LDA gives BP (space group P63/mmc) (-0.75% biaxial strain in the (0001) plane) a hole effective mass mh* harmonically averaged over directions of 0.297 m0.
MS1 predicts that GaH6Li3 (space group C2/m) has a hole effective mass mh* harmonically averaged over directions of 0.455 m0.
rVV10 predicts that C14H8Se2 (space group Pbca) (at 1 GPa) has a hole effective mass mh* harmonically averaged over directions of 1.272 m0.
HSE06+D3(BJ) gives C10H18Br2N4Te2Sn (space group P-1) (remark: doubtful) a hole effective mass mh* harmonically averaged over directions of 2.069 m0.
r2SCAN predicts that CoPTe (space group P213) has a hole effective mass mh* harmonically averaged over directions of 0.335 m0, a modulus of rigidity (Hill average) of 105.4 GPa, an E_Hill of 242.7 GPa, a single-crystal elastic constant C44 of 88.71 GPa and a transverse acoustic velocity vT in polycrystalline form of 3.801 km/s.
r2SCAN+rVV10 predicts that C6H8Cl2N2Pd (space group P2/c) ((010) in-plane biaxial strain of +2%, no out-of-plane cell relaxation) (remark: doubtful) has a hole effective mass mh* harmonically averaged over directions of 1.219 m0.
PBEsol predicts that minium (O4Pb3) ((100) in-plane biaxial strain of +2%, no out-of-plane cell relaxation) (remark: doubtful) has a hole effective mass mh* harmonically averaged over directions of 1.163 m0.
PBEsol gives AuCs5O2Te (space group P4/mmm) (+1.5% axial strain in the [001] direction) (remark: doubtful) a hole effective mass mh* harmonically averaged over directions of 1.694 m0.
rev-vdW-DF2 predicts that Br3OV (space group Aem2) (remark: doubtful) has a hole effective mass mh* harmonically averaged over directions of 1.844 m0.
r2SCAN predicts that BeCd4S5 (space group I-4) ((001) in-plane biaxial strain of +2.25%, no out-of-plane cell relaxation) has a hole effective mass mh* harmonically averaged over directions of 0.464 m0, an E_strain of 8.796 meV atom⁻¹ and an average of the two in-plane principal stresses (tension taken as positive) of 2.905 GPa.
PBEsol predicts that GaAl3P2Sb2 (space group Amm2) (-3% uniaxial strain along [001], other dimensions held) has a hole effective mass mh* harmonically averaged over directions of 0.224 m0, an E_strain of 6.996 meV atom⁻¹ and a uniaxial stress (tension positive) of -3.085 GPa.
rVV10 predicts that C7H5P (space group Pc) (constrained to the C7H5As lattice) (remark: doubtful) has a hole effective mass mh* harmonically averaged over directions of 2.985 m0.
mBJ gives Ba2MgO6S (space group Fm-3m) (remark: doubtful) a hole effective mass mh* harmonically averaged over directions of 1.998 m0.
r2SCAN predicts that kyanite (Al2O5Si) (space group P-1) has a hole effective mass mh* harmonically averaged over directions of 2.409 m0.
mBEEF gives AgCuS (space group Pnma) a hole effective mass mh* harmonically averaged over directions of 0.650 m0.
PBEsol predicts that BaSrZrTiO6 (space group F-43m) (+4.5% uniaxial strain along [001], other dimensions held) (remark: doubtful) has a hole effective mass mh* harmonically averaged over directions of 1.262 m0.
AM05 predicts that C2Ca (space group I4/mmm) (under biaxial strain of +1.5% in the (001) plane) has a hole effective mass mh* harmonically averaged over directions of 2.212 m0, an E_strain of 2.239 meV atom⁻¹ and an average of the two in-plane principal stresses (tension taken as positive) of 1.679 GPa.
WC predicts that CaF6LiLu (space group P3) (remark: doubtful) has a hole effective mass mh* harmonically averaged over directions of 7.725 m0.
r2SCAN gives GeSe2 (space group I-42d) (under an applied pressure of 8 GPa) a hole effective mass mh* harmonically averaged over directions of 0.312 m0.
HSE06 gives CHo2N2O2 (space group P-3m1) (under an applied pressure of 10 GPa) (remark: doubtful: the cells may be in different spin or electronic states, so their differences needn't come from the stated change) a hole effective mass mh* harmonically averaged over directions of 2.517 m0 and a largest atomic spin magnetic moment of 3.938 μ_B.
PBEsol gives Al3BInN5 (space group R3m) a hole effective mass mh* harmonically averaged over directions of 0.682 m0.
PBEsol gives NaSrHfNbO6 (space group F-43m) (remark: doubtful) a hole effective mass mh* harmonically averaged over directions of 1.444 m0.
GLLB-SC predicts that orthorhombic CdP2 has a hole effective mass mh* harmonically averaged over directions of 0.591 m0.
TM gives Mg6Se8Ti (space group Fm-3m) a hole effective mass mh* harmonically averaged over directions of 0.463 m0.